Computed values

Crystal & Space group & Case & Theory & Result \\
\hline
trigonal VMnCsCl$_6$ & P312, #149 & neutral native vanadium interstitial, pure-element reservoirs, 27-atom supercell & PBEsol & defect formation energy 1.25 eV \\
tetragonal FeCuCa$_2$O$_3$S(100) surface & P4/nmm, #129 & 3.7-Å-thick slab & PBEsol & specific surface energy 0.78 J/m^2 \\
monoclinic AgPt$_2$Ru$_3$ & Cm, #8 & - & PBEsol & atomic volume 14.4 A^3/atom \\
monoclinic AlCu$_4$WTi$_2$(100) surface & P2$_1$/m, #11 & 11.6-Å-thick slab & PBEsol & density of states within about 0.2 eV of the Fermi energy 0.923 states/eV per atom \\
monoclinic Sn$_3$S$_4$Se$_2$ & C2/m, #12 & 2D sheet, 1-layer slab & r2SCAN+D3(BJ) & theoretical band gap E$_g$ 1.33 eV \\
monoclinic As$_2$S$_5$ & C2/c, #15 & substitutional Se impurity at the S site (SeS) (site 2 of 3), 1 out of 20 & r2SCAN+D3(BJ) & energy of substitution 0.12 eV \\
cubic CrV(111) surface & Fd$\bar{3}$m, #227 & 16.6-Å-thick slab & MS-B86bl & work function φ 3.95 eV \\
tetragonal AlTa$_4$S$_8$ & I$\bar{4}$m2, #119 & - & PBEsol & density of states within about 0.4 eV of the Fermi energy 0.429 states/eV per atom \\